Computed values

Mg₄CuIn₃ (space group P4/mmm) by DFT-r2SCAN → ΔHf -0.11 eV per atom